First-principles data

Formula, System, Method, Remark, Result
amorphous SiO2 with 4.1 OH/nm², "reaction [C6H4N3]* + Hf(NMe2)4 → NMe2* + [C6H4N3]Hf(NMe2)3 (Hf(NMe2)4 = tetrakis(dimethylamido)hafnium) at a full inhibitor layer of benzotriazole (bound by benzotriazole + OH* → C6H4N3* + H2O; 2.1 per nm²), less one molecule per cell,, lateral cell area: 1.45 nm²", rev-vdW-DF2//r2SCAN+rVV10, not checked against measurements; one patch of a glass that a learned potential made; the reference layer relaxed to a lower form; the slab has a lower form, "reaction energy before product desorption, relative to the separated reactants -1.64 eV; ΔE, separated reactants → separated products -0.30 eV"
HCN* → CN* + H* on the Ni/Si-terminated NiSi(010) surface (lattice parameters b < a < c), -, optB88-vdW//rev-vdW-DF2, not checked against measurements, reaction energy for separately adsorbed reactants and products 0.18 eV
"amorphous Si3N4 film surface with NH2 and NH site densities of 4.3 and 4.3 nm⁻², respectively", "reaction ethanedithiol → C2H5S2* + H* (by S-H scission, opening one of the surface's Si-N bonds; ethanedithiol = 1,2-ethanedithiol), lateral cell area: 1.16 nm²", optB88-vdW//r2SCAN+rVV10, not checked against measurements; its edge-sharing tetrahedra may be unusually reactive; one patch of a glass that a learned potential made; the slab has a lower form, "reaction energy before product desorption, relative to the separated reactants -0.79 eV"
reaction Rh(hfac)* + O* → Rh(CF3C(O)CC(CF3)O)* + OH* on Rh(211), hfac: hexafluoroacetylacetonate, optB88-vdW//rev-vdW-DF2, this method puts whole depositions too far uphill, reaction energy for separately adsorbed reactants and products -0.04 eV
OH-covered wurtzite ZnO(0001) with 5.6 bridging OH groups per nm², "reaction O-H* + ZrCp(NMe2)3 → O-Zr(C5H5)(NMe2)2* + HNMe2 (first ligand exchange), 1.08 nm² slab cell", rev-vdW-DF2//r2SCAN+rVV10, not checked against measurements; other bonds change too; the polar slab has an unscreened field, "energy of reaction between isolated reactants and isolated products -1.86 eV; product-complex energy relative to the separated reactants (products adsorbed, not yet desorbed) -2.18 eV; energy cost of desorbing the gaseous product from the surface 0.32 eV"
pristine tetragonal SrTiO3(001) with SrO termination, "etch step *OH + *OH → *O + H2O(g) (H2O forming from OH and a neighbouring OH; once the site has reacted with 2 HF), lateral cell area of 1.21 nm²", HSE06-D3(BJ)//r2SCAN+rVV10, not checked against measurements; the initial surface may have a lower form, "E_rxn to the isolated products 2.00 eV; energy of reaction to the adsorbed products, desorption energy not included 0.95 eV"
the reaction cyclo[CH2CH2CH2CH2CH2]* → cyclo[CH2CH2CH2CH2CH]* + H* on Co/Si-terminated CoSi(100), -, rev-vdW-DF2, not checked against measurements, reaction energy for separately adsorbed reactants and products 0.13 eV
the reaction Si2H6* + I* → SiH3SiH2* + HI* on Si-terminated ZrSi2(021) (axes c < a < b), -, RPBE//rev-vdW-DF2, not checked against measurements; a pose with a barely broken bond is lower, reaction energy for separately adsorbed reactants and products 0.51 eV
surface reaction AlH(CH3)2* + TiI4* ⟶ AlH(CH3)2I* + TiI3* on the Al-terminated Al3Ti(110) slab, -, rev-vdW-DF2, this method puts whole depositions too far uphill; a bond is so stretched that an adsorbate may be little more than its pieces, reaction energy for separately adsorbed reactants and products -0.12 eV
the reaction Ti(CH3)* → Ti* + CH3* on N/Ti-terminated TiN(100), -, rev-vdW-DF2, this method puts whole depositions too far uphill, reaction energy for separately adsorbed reactants and products 0.93 eV
organosilicate glass (SiCOH) with one methyl group to each Si (modelled as Si22C22O33H66), "reaction Si-O + HBr → Si-Br + H-O of one molecule with one Si-O bond, at one 1.63 Å bond picked as typical, with the attacked Si bonded to 3 O and 1 C, and the leaving O to 2 Si at an angle of 130° to the bond", r2SCAN on r2SCAN+rVV10 geometries, the same calculation in r2SCAN+rVV10 missed its lab check on reaction energies; the glass is a bond-switching model, "energy of reaction from the separated gas molecule and glass, negative when energetically favored 0.68 eV"
HCOOH(ads) → CHOH(ads) + O(ads) on Mo(110) at a Cl precoverage of 5.3 nm⁻², simulation cell of 1.12 nm² in the surface plane, optB88-vdW//rev-vdW-DF2, "not checked against measurements; the layer rearranges into a higher form than its reference, and a lower one may exist", reaction energy for separately adsorbed reactants and products -0.95 eV